| compound | symmetry | case | theory | remark | result |
|---|---|---|---|---|---|
| oxygen vacancy in amorphous indium–gallium–zinc oxide (In:Ga:Zn atomic ratio 3:1:1) | - | mean over samples | HISS | a learned potential made the glass; not checked against measurements; some of its traps are shallow in r2SCAN, and may ionise in a larger cell | thermodynamic (+2/0) level measured downwards from the conduction band minimum, with the site optimized separately for each charge state -0.16 eV |
| OSG (SiCOH) with one methyl group per three Si atoms (modeled as Si<sub>30</sub>C<sub>10</sub>O<sub>55</sub>H<sub>30</sub>) | - | reaction Si-O + HCl → Si-Cl + H-O of one molecule with one Si-O bond, at one 1.63 Å bond picked for a low product, with the attacked Si bonded to 3 O and 1 C, and the leaving O to 2 Si at an angle of 151° to the bond | r2SCAN+rVV10 | the glass is a bond-switching model; rough, as the saddle's unstable mode wasn't resolved | change in zero-point energy from the isolated gas molecule and empty glass to the transition state 0.10 eV |
| isolated Re atom on a suspended pristine 1T-HfS<sub>2</sub> monolayer | - | where it lands | r2SCAN+rVV10 | - | Bader charge of Re 0.39 e; m<sub>Hirshfeld</sub>(Re) 0.79 μB; N↑ − N↓ 1 μB; r<sub>min</sub>(Re–S) 2.28 angstrom; r<sub>min</sub>(Re–Hf) 2.85 angstrom |
| gaseous tetraethoxohafnium (Hf(OEt)4) | - | C atom (bonded to 3 H and C; one of 4 alike), isolated molecule | r2SCAN ΔSCF on r2SCAN+rVV10 geometries | its lab check passed, but lacked some of these elements | C 1s core ionization energy (vacuum-level reference, calibrated using one measured peak) 290.35 eV; C 1s core-level shift with respect to C bound to 4 H atoms in gaseous CH<sub>4</sub> -0.49 eV; initial-state contribution to the C 1s core-level shift relative to C bonded to 4 H in gas-phase CH<sub>4</sub> 0.17 eV; final-state term of ΔBE(C 1s) vs. gas-phase CH<sub>4</sub> (reference C bonded to 4 H) -0.66 eV |
| bilayer of α-In2Se3-type In2S3 (fourfold side down) on α-In2Se3-type In2S3 (fourfold side up) midway between AcBbA BcCaB and AcBbA CaAbC stacking | - | sites lettered from the bottom, anions in capitals, doped by two symmetric gates, carriers at 300 K, atoms held fixed | DFT-LDA | not checked against measurements | electronic free energy relative to AcBbA BcCaB stacking with 3×10¹³ holes per cm² 20.17 meV per unit cell; electronic free energy relative to AcBbA BcCaB stacking with 1×10¹³ holes per cm² 20.53 meV per unit cell; electronic free energy relative to AcBbA BcCaB stacking with 0.3×10¹³ holes per cm² 20.57 meV per unit cell; electronic free energy relative to AcBbA BcCaB stacking with no carriers 20.57 meV per unit cell; electronic free energy relative to AcBbA BcCaB stacking with 0.3×10¹³ electrons per cm² 20.57 meV per unit cell; electronic free energy relative to AcBbA BcCaB stacking with 1×10¹³ electrons per cm² 20.53 meV per unit cell |
| Cl/NiAl(110) with 13.0 Cl atoms nm⁻² adsorbed on the originally clean surface | - | reaction Cl(g) → Cl(surface), 0.92 nm² cell | r2SCAN+rVV10 | this method missed its lab check; a rebuilt layer, which a real surface needn't reach | integral reaction energy at this coverage, averaged from zero coverage -3.37 eV |
| gas-phase reaction Al2Cl6 → 2 AlCl3 | - | - | r2SCAN-D4//PBE0-D3(BJ) | - | reaction enthalpy for dissociation at 298 K 129.8 kJ/mol |
| β-Si3N4 | P63/m | O on N's site, charge -2, spin 1/2, on the N site with 3 Si at a mean 1.74 Å, about C1 symmetry, nucleus: Si with 3 N at 1.80 to 1.84 Å, 2.72 Å from the atom with the most spin | PBEsol on HSE06 geometries | this charge is never the stable one | ∫(ρ↑ − ρ↓) dV over the atom's Voronoi cell 0.174 electrons |